Compound; Space group; Theory; Remark; Result
GaAlPSb; P3m1; PET-MAD-S 1.6 (machine-learned potential); -; lowest zone-center optical phonon frequency (negative if imaginary) 61.71 cm-1
Ba2 Mg1 O6 Rh1; Fm-3m; SevenNet-l3i5 (machine-learned potential); not the ground state; lowest zone-center optical phonon frequency (negative if imaginary) 110.5 cm-1
Cu2 Te3 Zr1; Imm2; DFT-PBEsol; -; lowest zone-center optical phonon frequency (negative if imaginary) 10.95 cm-1
Cd1 Hg1 S4 Zn2; Pm; Stillinger-Weber (force field); -; lowest zone-center optical phonon frequency (negative if imaginary) 70.12 cm-1
W4Pd; Fmmm; EAM (force field); -; lowest zone-center optical phonon frequency (negative if imaginary) 60.99 cm-1
Ge1 In1 Mn2; P4/mmm; DFT (LDA); -; lowest zone-center optical phonon frequency (negative if imaginary) 104.3 cm-1
Ag2 F6 Mn1; C2/m; PET-OMat-S (machine-learned potential); -; lowest zone-center optical phonon frequency (negative if imaginary) 16.69 cm-1
InGaAs2; P3m1; DFT-PBEsol; -; lowest zone-center optical phonon frequency (negative if imaginary) 42.83 cm-1
Cr2 Ta5; C2/m; MACE-MPA-0 (machine-learned potential); -; lowest zone-center optical phonon frequency (negative if imaginary) 84.63 cm-1
PbZn4Se5; I4/mmm; MACE-MPA-0 (machine-learned potential); -; lowest zone-center optical phonon frequency (negative if imaginary) -93.45 cm-1
Al2 Co1 Cu2 Pt1 Zr2; P-4m2; DFT-HSE06; -; lowest zone-center optical phonon frequency (negative if imaginary) 30.27 cm-1
Zr2Ru6C; Fm-3m; DFT-PBEsol; -; "lowest zone-center optical phonon frequency (negative if imaginary) 128.1 cm-1; reflectance at 589 nm 48.12 %; real part of the complex refractive index at 193 nm 1.357; absorption index k at 193 nm 2.591"